DFT results

ωB97X-D3(BJ) predicts that gaseous MoH(CO)4⁺ (singlet, cation of: tetracarbonylhydridomolybdenum) has a Hirshfeld charge on the Mo atom of 0.60 e, a Hirshfeld charge on the H atom of 0.02 e, a least positive Hirshfeld charge on one carbonyl ligand of 0.07 e and a most positive Hirshfeld charge on one carbonyl ligand of 0.14 e.